Q: What does r²SCAN on r²SCAN+rVV10 geometries give for a C atom (in C2H5Ga; bonded to 3 H and C) of reacted GaEt3 (split into C2H5Ga (on Pt) and 2 × C2H5 (on Pt)) on bare Pt(111) surface (coverage 0.94 per nm²) (remark: other products may be lower; a charge-transfer final state, so the main line may lie higher)?
A: The q_Bader(C) with the core hole (hole charge included) is -1.10 e and the increase in the adsorbate's Bader electron population with the core hole (an overestimate of the charge transfer) is 0.62.